| crystal | symmetry | system | functional | remark | substitutional energy [eV] |
|---|---|---|---|---|---|
| InGeO3 | P-31m, #162 | Al-for-Ge substitution, substitution level 1/6 | LDA | doubtful: it includes the strain energy of another functional's geometry | -1.45 |
| Ru3MoTi4 | P4/mmm, #123 | Hf-for-Ti substitution (next to 8 Ru), substitution level 1/16 | PET-OMAD-S (machine-learned potential) | - | 0.17 |
| ordered WS0.25Te1.75 | P3m1, #156 | I-for-Te substitution (site 1 of 7), substitution level 1/28 | HSE | doubtful: it includes the strain energy of another functional's geometry | 1.44 |
| Bi2Ca2Se5 | P-3m1, #164 | Lu-for-Ca substitution, substitution level 1/8 | r2SCAN+D3(BJ) | - | 0.79 |
| ordered Pb3SnSe3.5Te0.5 | Pm, #6 | Sb-for-Se substitution (site 4 of 7), substitution level 1/14 | HSE | doubtful: it includes the strain energy of another functional's geometry | 1.75 |
| ordered In0.4Al0.6As0.6Sb0.4 | Imm2, #44 | Te-for-Sb substitution (next to 4 Al), substitution level 1/10 | HSE | doubtful: it includes the strain energy of another functional's geometry | 0.57 |
| NiRuTi2Ge2 | Pmn21, #31 | Si-for-Ge substitution (next to 1 Ni, 3 Ru and 5 Ti), substitution level 1/8 | r²SCAN | - | -0.75 |
| MoP2 (molybdenum diphosphide) | Cmc21, #36 | Ru-for-Mo substitution, substitution level 1/12 | LDA | doubtful: it includes the strain energy of another functional's geometry | 0.85 |
| In2Ag3Au | P3m1, #156 | Hg-for-Ag substitution (site 4 of 6), substitution level 1/24 | HSE | - | 0.01 |
| Mo3Ge4Si2 | C2/m, #12 | In-for-Ge substitution (next to 3 Ge, 5 Mo and 2 Si), substitution level 1/12 | HSE | - | 1.34 |
| NiFe3Ti4 | Pmmm, #47 | Zr-for-Ti substitution (next to 8 Fe), substitution level 1/16 | GGA-PBEsol | - | 0.73 |
| Y3La5S8 | R-3m, #166 | Sr-for-La substitution (site 1 of 3), substitution level 1/10 | GGA-PBEsol | - | 0.32 |
| CuTa2O6 (copper(II) tantalate) | Immm, #71 | W-for-Ta substitution, substitution level 1/8 | r²SCAN | - | 2.42 |
| ordered TiTa0.5Nb0.5N2 | I4/mmm, #139 | C-for-N substitution (next to 1 Nb, 1 Ta and 4 Ti), substitution level 1/20 | GGA-PBEsol | - | 1.34 |
| ordered Sn0.625Ge0.375O | Pmm2, #25 | Pb-for-Sn substitution (site 4 of 5), substitution level 1/10 | LDA | doubtful: it includes the strain energy of another functional's geometry | 0.44 |
| Ir7Mn | I4/mmm, #139 | Mo-for-Mn substitution, substitution level 1/4 | SevenNet-l3i5 (machine-learned potential) | - | -0.39 |